Simulation summary

Task: estimate the DFT-r2SCAN result for HfNb2Au6 [R-3m, #166].
Answer: density of states at the Fermi energy 0.32 per eV per atom

Task: estimate the DFT-r2SCAN result for Sc4Ni3Ga16 [P4/mmm, #123].
Answer: density of states at the Fermi energy 0.26 per eV per atom

Task: estimate the DFT-r2SCAN result for La5MnPb3 [Pbcm, #57].
Answer: density of states at the Fermi energy 0.56 per eV per atom

Task: estimate the DFT-r2SCAN result for Ca2Pd7P4 [Pmn21, #31].
Answer: density of states at the Fermi energy 0.47 per eV per atom

Task: estimate the DFT-r2SCAN result for YNiGe [Imm2].
Answer: density of states at the Fermi energy 0.42 per eV per atom

Q: What does DFT-r2SCAN give for Cr3Si-type Nb3Sb?
A: The density of states at the Fermi energy is 0.33 per eV per atom.

Q: What does r²SCAN+rVV10 give for PtBi2Te [Pnma, #62]?
A: The density of states at the Fermi energy is 0.25 per eV per atom.

Q: What does DFT-r2SCAN give for Ca3Pd2As4 [C2/m, #12]?
A: The density of states at the Fermi energy is 0.37 per eV per atom.

Q: What does DFT-r2SCAN give for Sc2AgZn [Fm-3m, #225]?
A: The density of states at the Fermi energy is 0.71 per eV per atom.

Q: What does DFT-r2SCAN give for IrCu7Zn3 [Cm, #8]?
A: The density of states at the Fermi energy is 0.33 per eV per atom.

Task: estimate the DFT-r2SCAN result for La2ScPd4Sn3 [P-4m2].
Answer: density of states at the Fermi energy 0.72 per eV per atom

Task: estimate the DFT-r2SCAN result for RhPtAl [I4mm].
Answer: density of states at the Fermi energy 0.44 per eV per atom